Compound & Space group & System & Functional & Remark & Result \\
\hline
RhPtGa(013) slab & No. 62 & - & RPBE & - & RPBE ΔE$_{ads}$(*C) 2.13 eV \\
ZrPt$_{27}$Au$_{17}$B$_{6}$(0001) slab & No. 156 & slab: large & RPBE & relaxed again to a volume 9% larger than its try's & RPBE ΔE$_{ads}$(*C) 4.48 eV; energy of adsorption of CH$_{3}$ (GGA-RPBE) 1.20 eV; energy of adsorption of C minus that of CH$_{3}$ using the Hammer–Hansen–Nørskov revised PBE (RPBE) functional 3.27 eV \\
RhCu$_{3}$H(0001) slab & No. 160 & - & RPBE & - & RPBE ΔE$_{ads}$(*C) 2.36 eV \\
ScCoSi(101) slab & No. 62 & - & RPBE & - & RPBE ΔE$_{ads}$(*C) 2.02 eV \\
IrSn$_{2}$Si(100) slab & No. 14 & slab: large & RPBE & - & RPBE ΔE$_{ads}$(*C) 4.11 eV; energy of adsorption of CH$_{3}$ (GGA-RPBE) 0.84 eV; energy of adsorption of C minus that of CH$_{3}$ using the Hammer–Hansen–Nørskov revised PBE (RPBE) functional 3.27 eV \\
Fe$_{3}$Ni$_{9}$Zn$_{2}$P$_{7}$(12$\bar{3}$1) slab & No. 174 & - & RPBE & - & RPBE ΔE$_{ads}$(*C) 2.23 eV; RPBE ΔE$_{ads}$(*O) 0.07 eV; RPBE adsorption energy difference E$_{ads}$(C) − E$_{ads}$(O) 2.16 eV \\
Mo$_{3}$IrZn(100) slab & No. 65 & - & RPBE & - & RPBE ΔE$_{ads}$(*C) 2.11 eV \\
LiHfCu$_{4}$ & No. 216 & - & RPBE & - & RPBE ΔE$_{ads}$(*C) 2.73 eV \\
MoPt2-type VPt$_{2}$(031) slab & - & - & RPBE & - & RPBE ΔE$_{ads}$(*C) 2.05 eV \\
Al$_{6}$C$_{3}$N$_{2}$(0001) slab & No. 166 & - & RPBE & - & RPBE ΔE$_{ads}$(*C) 3.52 eV \\
Ag$_{2}$HgGeTe$_{3}$Se(010) slab & No. 8 & - & RPBE & relaxed again to an a axis 7% longer than its try's & RPBE ΔE$_{ads}$(*C) 4.44 eV \\